Computed values

Crystal & Symmetry & Case & Theory & Remark & VBM depth below vacuum [eV] & experiment \\
\hline
trigonal GeSiCSn & P3m1, trigonal & (11-20)-oriented surface, film 3.7 angstroms in thickness & PBEsol & - & 4.84 & - \\
trigonal Zn3S2Se & P3m1, trigonal & (11-20)-oriented surface, film 7.7 angstroms in thickness & PBEsol & - & 5.92 & - \\
rhombohedral chromium tribromide & - & 2D slab, 1-layer & HSE06 & - & 7.51 & - \\
orthorhombic GaAl2P2As & Imm2, orthorhombic & (010)-oriented surface, film 3.9 angstroms in thickness & RPBE+D3 & - & 5.39 & - \\
tetragonal indium monotelluride & - & (100)-oriented surface, film 4.3 angstroms in thickness & PBE & - & 4.97 & - \\
tetragonal K2MgCl4 (potassium magnesium chloride) & I4/mmm, tetragonal & (100)-oriented surface, film 9.8 angstroms in thickness & PBEsol & - & 6.29 & - \\
SiO2 & P21 & (100) surface, 13.0 Å film & r2SCAN+D3(BJ) & - & 7.15 & SiO2 (amorphous): ionisation energy = 9.4 eV \\
Ga2AlAs3 & Imm2 & (010) surface, 18.1 Å film & PBEsol & - & 5.10 & - \\
titanium dioxide-II & - & (100)-oriented surface, film 9.1 angstroms in thickness & PBE0 & - & 9.35 & TiO2 (anatase, I41/amd): ionisation energy = 7.3 eV (valence band maximum relative to vacuum) \\
MnBi2Se2Te2 & R3m & sheet, 1 layer & PBE+D3(BJ) & doubtful & 5.18 & - \\
monoclinic BiSbSTe2 & C2/m, monoclinic & (010)-oriented surface, film 8.4 angstroms in thickness & PBEsol & - & 5.01 & - \\
corundum-type indium oxide & - & (0001)-oriented surface, film 12.1 angstroms in thickness & HSE06@PBE & - & 7.53 & In2O3 (Ia-3): ionisation energy = 8.15 eV \\
monoclinic SnGeSeTe & Pm, monoclinic & 2D slab, 2 ML & HSE06@PBE & doubtful & 4.22 & - \\
GaP (gallium phosphide) & - & (110)-oriented surface, film 5.8 angstroms in thickness & HSE06@PBE & - & 5.81 & ionisation energy = 5.98 eV (single crystal, (110) face, 1x1 surface) \\
cubic silver oxide & - & (111)-oriented surface, film 5.4 angstroms in thickness & LDA & - & 5.65 & - \\
alpha-tin & - & (001)-oriented surface, 16.4 Å layer with hydrogen surface passivation & PBE+D3(BJ) & - & 4.44 & - \\
NaMgAs & P4/nmm & (001) surface, 21.6 Å film & PBE & - & 3.00 & - \\
γ-indium monoselenide & R3m, rhombohedral & 2D slab, 2 ML & HSE06 & - & 6.04 & - \\
delafossite CuYO2 & R-3m, rhombohedral & (11-20)-oriented surface, film 7.0 angstroms in thickness & PBEsol & - & 3.99 & - \\
wurtzite indium antimonide & - & (10-10)-oriented surface, film 4.0 angstroms in thickness & HSE06 & - & 5.21 & InSb (F-43m): ionisation energy = 4.77 eV (photothreshold) \\
orthorhombic Al2InAs2Sb & Imm2, orthorhombic & (010)-oriented surface, film 8.5 angstroms in thickness & HSE06@PBE & - & 5.00 & - \\
trigonal Sn3SSe2 & P-3m1, trigonal & (10-10)-oriented surface, film 10.8 angstroms in thickness & PBE & - & 4.47 & - \\
Hf2ZrTi2S10 & C2 & sheet, 1 layer & rev-vdW-DF2 & - & 6.39 & - \\
SnSi5 & P3m1 & (11-20) surface, 7.9 Å film, hydrogen-capped & PBE & - & 4.70 & - \\